First-principles data

Na2BiNbO6 [R3], on the lattice of Na2TaNbO6
functional: DFT-PBEsol
lowest optical phonon frequency at Γ (imaginary shown as negative): 78.48 cm-1
direction-averaged optical dielectric constant: 5.930
orientationally averaged refractive index in the long-wavelength limit: 2.435

Sc6Al2CN [Fm-3m]
functional: DFT (r2SCAN)
DOS near E_F (about ±0.2 eV): 0.308 states/eV per atom

SnZnO2 [P4mm]
functional: DFT (r2SCAN)
m_e*: 0.53 m_0

GaInSb2 [P3m1]
functional: DFT-PBE
volume: 33.5 Å³ per atom

rock salt LiF
functional: WC
theoretical band gap: 8.78 eV
experiment: band gap = 13.7 eV (single crystal, optical absorption)

HfTiSe4 [Cmmm]
functional: vdW-DF-cx
volume: 23.8 Å³ per atom

InAg7S4 [C2/m]
functional: DFT-PBEsol
m_e*: 0.18 m_0

PtNiSi2 [Pmc21]
functional: DFT-PBEsol
volume: 13.3 Å³ per atom

PbRu3O8 [C2/m], -2% uniaxial strain along [001]
functional: DFT (r2SCAN)
DOS near E_F (about ±0.4 eV): 0.546 states/eV per atom

HfSSe [P3m1], -1.5% uniaxial strain along [0001]
functional: MACE-MPA-0+D3(BJ) (machine-learned potential)
strain energy: 0.733 meV/atom
uniaxial stress σ (positive in tension): -0.739 GPa

FeCl3, two-dimensional structure
functional: rSCAN
remark: not the ground state
largest local spin magnetic moment μ_spin: 3.954 μB

NbMo3N4 [P-6m2], P-6m2 order with 12% unlike pairs
functional: DFT-PBEsol
theoretical band gap: 0.00 eV